Simulation summary

## gaseous Mo(cod)(CO)4⁺, doublet, cation of: tetracarbonyl(1,5-cyclooctadiene)molybdenum
ωB97X-D3(BJ) results
min. Mo-C distance (centre to ligand): 2.064 Å
longest center-to-ligand Mo–C distance: 2.395 Å
minimum C-Mo-C angle: 87 degrees
∠(C–Mo–C)_max: 172 degrees
smallest C-Mo-cod angle: 94 degrees
largest C-Mo-cod angle: 133 degrees

## bare Ru(0001) vs. amorphous Si3N4, NH2 and NH densities 4.3 and 4.3 nm⁻², initial uptake of tricarbonyl(2,3-dimethylbutadiene)ruthenium after the inhibitor butanal (100 Pa; a full layer wherever it stays), precursor gas at 10 Pa
transition-state theory on r²SCAN+rVV10 (no better than guessing on published processes) results
remark: this method missed its lab check on sticking probabilities; first steps on ideal surfaces, not a film's selectivity; one patch of a glass that a learned potential made; the slab has a lower form; this approach missed its lab check on selectivity; uptake on Ru(0001) may be too high
log10 of the uptake rate ratio of Ru(0001) to Si3N4 at 150 °C: 1.7
log10 of the uptake rate ratio of Ru(0001) to Si3N4 at 250 °C: 0.9
log10 of the uptake rate ratio of Ru(0001) to Si3N4 at 350 °C: -0.3